Simulation summary

* NaAuSe [Cmme]: DFT (PBEsol) (remark: doubtful) average distance from the Au site to its 2 nearest neighbors 2.422 Å
* TlAuCdS₂ [P2/c, No. 13]: DFT (PBEsol) (remark: doubtful) average distance from the Au site to its 2 nearest neighbors 2.306 Å